a-InGaZnO4 (cooling rate 270 K/ps), O atom (bonded to 1 In and 2 Ga; 3.08 Å from the defect) at an O vacancy holding one H (charge -1; as H on metal; the missing O was bonded to 2 In and 2 Zn; nearest metals Zn at 1.8 Å, In at 2.1 Å, Zn at 2.1 Å, In at 2.4 Å and Ga at 3.3 Å) | r²SCAN (remark: not checked against measurements; a learned potential made the glass; it may ionize in a larger cell; metals trap two of the electrons, and in HSE06 such forms are almost never as stable as charge +1; without the cell's charged background, about 0.2 eV higher per unit of positive charge; with the core hole its sign may differ) | O 1s binding energy shift in the initial-state approximation, relative to the O mean in the pristine film: -0.16 eV | initial-state oxygen 1s core-electron binding energy minus that of the same atom without the defect: 0.07 eV
amorphous In-Ga-Zn oxide (In:Ga:Zn = 1:1:4), O atom (bonded to 4 Zn; to 1 Ga and 3 Zn without the defect; 2.60 Å from the defect) at an O vacancy (charge +2; the missing O was bonded to 1 Ga and 3 Zn; nearest metals Zn at 2.2 Å, Zn at 2.4 Å, Ga at 2.4 Å, Zn at 2.6 Å and Ga at 3.1 Å) | r²SCAN (remark: not checked against measurements; a learned potential made the glass; without the cell's charged background, about 0.2 eV higher per unit of positive charge; with the core hole its sign may differ) | O 1s binding energy shift in the initial-state approximation, relative to the O mean in the pristine film: -0.13 eV | initial-state oxygen 1s core-electron binding energy minus that of the same atom without the defect: 0.10 eV